reaction Ru(PhEt)(chd)* → Ru(cyclo[C(CHCH3)CHCHCHCHCH])(chd)* + H* on Ru(0001), PhEt: ethylbenzene, chd: 1,3-cyclohexadiene by optB88-vdW//rev-vdW-DF2 (remark: this method puts whole depositions too far uphill) -> energy of reaction with all species adsorbed separately -2.49 eV